At the r2SCAN level, V substituting for Nb (6-fold site) in Ba5Nb4O15 (P-3m1) (1 in 4) shows a substitution energy of 2.10 eV.
At the vdW-DF2 level, K substituting for Sr (11-fold site) in Sr6PtBi2 (P-62m) (1 in 18) (remark: doubtful: it includes the strain energy of another functional's geometry) shows a substitution energy of 0.24 eV.
According to N12, Sb on the Te site (site 2 of 4) in monoclinic Ga5AuTe8 (C2) (1/16 substitution) has a substitution energy of 0.95 eV.
At the HSE06 level, Li substituting for Zn (site 1 of 2) in Ti12AgZn3 (P4/mmm) (1 in 6) shows a substitution energy of 1.84 eV.
At the PBEsol level, Hf on the Ta site (next to 4 Mo and 4 W) in orthorhombic MoW3Ta4 (Pmmm) (1/16 substitution) shows a substitution energy of 0.60 eV.
At the rMS-RPBEl level, Sn on the Ge site in cubic TaGe (P213) (1/16 substitution) (remark: doubtful: it includes the strain energy of another functional's geometry) shows a substitution energy of 0.93 eV.
At the PET-MAD-S 1.6 (machine-learned potential) level, Al on the Ge site in orthorhombic Zn3Ba4Ge (Pmm2) (1/4 substitution) shows a substitution energy of 0.89 eV.
At the r2SCAN+rVV10 level, Ni on the Ag site (site 4 of 4) in monoclinic CdAg4Ge2S7 (Cc) (1/8 substitution) (remark: doubtful: it includes the strain energy of another functional's geometry) shows a substitution energy of 0.20 eV.
According to optB88-vdW, Cd on the Co site (site 1 of 2) in monoclinic Co3YO6 (C2/m) (1/9 substitution) (remark: doubtful: it includes the strain energy of another functional's geometry) has a substitution energy of 2.30 eV.
According to r2SCAN+rVV10, Pb on the Ga site in tetragonal GaZn3O4 (I-42m) (1/4 substitution) has a substitution energy of 1.42 eV.
According to r2SCAN+rVV10, Zn on the Ru site in rhombohedral RuLaBa2O6 (R-3) (1/4 substitution) (remark: not the ground state) has a substitution energy of 3.89 eV.
At the r2SCAN+rVV10+SOC level, As substituting for Sn (next to 2 Ge and 2 Si) in SnGe4Si (P1) (1 in 4) (remark: doubtful: it includes the strain energy of another functional's geometry) shows a substitution energy of 0.40 eV.
At the HSE06 level, Ga on the Al site in cubic AlCu4Sc (F-43m) (1/4 substitution) shows a substitution energy of 0.03 eV.
At the SOGGA11 level, Al on the Co site (site 1 of 2) in kotoite-type Co3B2O6 (1/12 substitution) (remark: not the ground state; doubtful: it includes the strain energy of another functional's geometry) shows a substitution energy of -4.49 eV.
According to r2SCAN+SOC, Pb on the In site in tetragonal InLa2Ge2 (P4/mbm) (1/6 substitution) (remark: doubtful: it includes the strain energy of another functional's geometry) has a substitution energy of 0.05 eV.
At the LDA level, As on the Te site (next to 6 Sn) in monoclinic Sn4Ge2S3Te3 (Pm) (1/6 substitution) (remark: doubtful: it includes the strain energy of another functional's geometry) shows a substitution energy of 0.13 eV.
At the vdW-DF-cx level, Au on the Cu site in tetragonal CuBa2HgO4 (P4/mmm) (1/4 substitution) (remark: doubtful: it includes the strain energy of another functional's geometry) shows a substitution energy of 1.90 eV.
At the LDA level, Pb on the Ga site in orthorhombic GaLiK2As2 (Cmce) (1/4 substitution) (remark: doubtful: it includes the strain energy of another functional's geometry) shows a substitution energy of 1.50 eV.
At the r2SCAN+SOC level, Ga substituting for Ge in Y5Ge3 (P63/mcm) (1 in 12) shows a substitution energy of 0.80 eV.
At the AM05 level, N substituting for C in Ti2GaC MAX phase (P63/mmc) (1 in 8) (remark: doubtful: it includes the strain energy of another functional's geometry) shows a substitution energy of -2.20 eV.
According to r2SCAN+D4, H on the O site in tetragonal Cu2BaO2 (I41/amd) (1/12 substitution) has a substitution energy of 4.54 eV.
According to PBEsol, Sb on the Zn site in stannite-type CZGSe (1/4 substitution) (remark: doubtful: it includes the strain energy of another functional's geometry) has a substitution energy of 2.00 eV.
At the HSE06 level, In substituting for Si in orthorhombic BeSiN2 (Pna21) (1 in 8) (remark: doubtful: it includes the strain energy of another functional's geometry) shows a substitution energy of 7.31 eV.
At the PBEsol level, Ga on the Hg site in rhombohedral ZnHgCd2Te4 (R3m) (1/4 substitution) shows a substitution energy of 0.27 eV.